Computed values

According to DFT-HSE06, monoclinic Zn2Li2Rb2Te3S (C2, no. 5) has a D_calc of 4.258 g/cm^3, a nearest-neighbor distance averaged over all atoms of 2.770 Å, a cell length a of 6.147 Å, a unit-cell parameter b of 15.06 Å, a unit-cell edge length c of 6.154 Å and a conventional unit cell angle β of 91.02 deg.